Calculated properties

4H-SiC covered by a-Ti$_{0.7}$Si$_{0.3}$O$_{1.22}$N$_{0.52}$ by r2SCAN with hybrid band edges (remark: a learned potential made the glass; this method failed a lab check: barrier for electrons) => conduction band discontinuity (insulator minus the semiconductor) -0.342 eV